Computed values

r²SCAN run on ZrTi3Nb3, (001) film, about 15 Å thick (on the ordered crystal's own axes), with Ta for the outermost Zr finished: DOS near E_F (about ±0.2 eV) = 1.235 states/eV per atom
r²SCAN run on Fe5B2 (Cmmm, no. 65) finished: DOS near E_F (about ±0.2 eV) = 0.359 states/eV per atom, spin polarisation near the Fermi level = -1.53 %, maximum local spin moment = 2.857 μB
GGA-PBEsol run on Zr3Ti2Ag (P4/mmm, no. 123), (101) surface plane, 11.9 Å film finished: DOS near E_F (about ±0.2 eV) = 1.143 states/eV per atom
GGA-PBEsol run on B1 holmium antimonide, (110) surface plane, 4.3 Å film finished: DOS near E_F (about ±0.2 eV) = 1.999 states/eV per atom, spin polarisation near the Fermi level = -71.67 %, maximum local spin moment = 3.577 μB
r2SCAN+rVV10 run on FeSb2 (Pnnm), (010) surface, 16.1 Å film finished: DOS near E_F (about ±0.2 eV) = 0.543 states/eV per atom, spin polarisation near the Fermi level = -30.87 %, maximum local spin moment = 2.406 μB
SOGGA run on In2AlN2As (Imm2, no. 44) finished: DOS near E_F (about ±0.2 eV) = 0.043 states/eV per atom
rev-vdW-DF2 run on PtSbTe (P2_13, no. 198), (001) surface plane, 13.1 Å film finished: DOS near E_F (about ±0.2 eV) = 0.365 states/eV per atom
r²SCAN run on HgSn3SbP (P2_1/m, no. 11), (010) surface plane, 7.9 Å film finished: DOS near E_F (about ±0.2 eV) = 0.351 states/eV per atom
HSE run on Ti3Rh (Cmcm), (001) surface, 17.5 Å film finished: DOS near E_F (about ±0.2 eV) = 0.522 states/eV per atom
GGA-PBEsol run on YPd2Ge2 (I4/mmm, no. 139) finished: DOS near E_F (about ±0.2 eV) = 0.525 states/eV per atom
HSE run on Sc3NiGa3Ge2 (P-62m, no. 189), (10-10) surface plane, 11.4 Å film finished: DOS near E_F (about ±0.2 eV) = 0.190 states/eV per atom
r²SCAN run on Zr2MoGe2 (P4/mbm, no. 127), (100) surface plane, 10.2 Å film finished: DOS near E_F (about ±0.2 eV) = 0.796 states/eV per atom
HSE run on YPdAs2 (P4/nmm, no. 129) finished: DOS near E_F (about ±0.2 eV) = 0.567 states/eV per atom
vdW-DF2 run on Sc2Rh3Ga (P-3m1, no. 164), (10-10) surface plane, 11.4 Å film finished: DOS near E_F (about ±0.2 eV) = 0.475 states/eV per atom
HISS+SOC run on HfZrSn (Pnma), (001) surface, 13.6 Å film finished: DOS near E_F (about ±0.2 eV) = 0.592 states/eV per atom
HSEsol run on Mg2Zn2Al (P4/mbm, no. 127) finished: DOS near E_F (about ±0.2 eV) = 0.324 states/eV per atom
GGA-PBEsol run on PtIn5 (I4/mcm, no. 140), (110) surface plane, 3.5 Å film finished: DOS near E_F (about ±0.2 eV) = 0.560 states/eV per atom
vdW-DF2 run on TaMo2Se6 (Cm, no. 8) finished: DOS near E_F (about ±0.2 eV) = 0.396 states/eV per atom
r²SCAN run on Y3CuAl3Ge2 (P-62m), (10-10) surface, 18.1 Å film finished: DOS near E_F (about ±0.2 eV) = 0.383 states/eV per atom
GGA-PBEsol run on NiGe2 (nickel digermanide) (Fm-3m, no. 225) finished: DOS near E_F (about ±0.2 eV) = 0.365 states/eV per atom, Fermi velocity averaged over the Fermi surface = 7.940 10⁵ m/s, VRH shear modulus G = 35.55 GPa, Young's modulus (Voigt–Reuss–Hill average) = 97.50 GPa, C11 = 170.9 GPa, C12 = 103.6 GPa
LDA run on ScCoBN (P4/nmm, no. 129), (100) surface plane, 6.6 Å film finished: DOS near E_F (about ±0.2 eV) = 0.591 states/eV per atom
r²SCAN run on ordered Hf0.75Zr0.25Fe (P4/mmm, no. 123) (remark: doubtful) finished: DOS near E_F (about ±0.2 eV) = 0.223 states/eV per atom
LDA run on Sc2Si3 (Fdd2, no. 43), (100) surface plane, 4.5 Å film finished: DOS near E_F (about ±0.2 eV) = 0.725 states/eV per atom
HSE run on TiCoPtGa (I-4m2, no. 119), (100) surface plane, 3.9 Å film finished: DOS near E_F (about ±0.2 eV) = 0.328 states/eV per atom
TASK run on NbAu2 (P6/mmm, no. 191) finished: DOS near E_F (about ±0.2 eV) = 0.258 states/eV per atom, Fermi velocity averaged over the Fermi surface = 7.073 10⁵ m/s
GGA-PBEsol run on Ti2CuAl4 (R3m, no. 160) finished: DOS near E_F (about ±0.2 eV) = 0.781 states/eV per atom
HSE run on CaIr2SiGe (P4/nmm, no. 129) finished: DOS near E_F (about ±0.2 eV) = 0.370 states/eV per atom
BEEF-vdW run on Cu4MnTe4 (I-42m, no. 121) finished: DOS near E_F (about ±0.2 eV) = 0.404 states/eV per atom, spin polarisation near the Fermi level = 42.59 %, maximum local spin moment = 3.524 μB
optB88-vdW run on ScAl2Si (I-4m2, no. 119), (100) surface plane, 9.7 Å film finished: DOS near E_F (about ±0.2 eV) = 0.484 states/eV per atom
r²SCAN run on Ti5NbCo6 (Immm), (001) surface, 11.7 Å film finished: DOS near E_F (about ±0.2 eV) = 1.149 states/eV per atom
r²SCAN run on URu2Si2 (I4/mmm), (100) surface, 6.2 Å film (remark: not the ground state) finished: DOS near E_F (about ±0.2 eV) = 0.716 states/eV per atom, spin polarisation near the Fermi level = 19.67 %, maximum local spin moment = 2.555 μB
r²SCAN run on WRh2 (Pnma, no. 62), (010) surface plane, 6.5 Å film finished: DOS near E_F (about ±0.2 eV) = 0.982 states/eV per atom